DFT results

According to DFT (r2SCAN), C₁₄H₈O₂ (P2₁/c, #14) has a m_e* of 3.31 mₑ.
At the rev-vdW-DF2 level, Bi4SeSTe4 (C2/m) (C2/m order with 100% unlike pairs) shows a m_e* of 0.12 mₑ.
According to DFT-PBEsol, In₃GaAl₃P₇ (R3m, #160) (remark: doubtful) has a m_e* of 0.14 mₑ.
According to DFT (r2SCAN), InAlWO₆ (P3̄1c, #163) (biaxially strained by +2.4% in the (112̄0) plane, cell otherwise fixed) has a m_e* of 0.93 mₑ.
According to hybrid DFT (HSE06), MgPb₃TeS₂Se (P1, #1) has a m_e* of 0.30 mₑ.
At the DFT (r2SCAN) level, scheelite SrWO₄ (sheared by +4.5% between the [001] and [100] axes) shows a m_e* of 3.04 mₑ.
According to DFT (r2SCAN), K₂Ti₄O₉ (C2/m, #12) (under an applied pressure of 4 GPa) has a m_e* of 2.51 mₑ.
At the BEEF-vdW level, CuCoSnS4 (Imma) (remark: doubtful) shows a m_e* of 0.62 mₑ.
At the r2SCAN+rVV10 level, C₇Br₅N (Pc, #7) shows a m_e* of 1.61 mₑ.
According to r2SCAN+rVV10, CsMg₃ZnPAs₂ (Pmm2, #25) (-0.5% isotropic strain within the (010) plane) has a m_e* of 0.31 mₑ.
At the r2SCAN+D3(BJ) level, C16H10HgN4S4 (C2) (-1.6% biaxial strain in the (001) plane) (remark: doubtful) shows a m_e* of 0.68 mₑ.
At the r2SCAN+D3(BJ)-ATM level, C₁₀H₄Br₄N₂ (Cc, #9) shows a m_e* of 3.51 mₑ.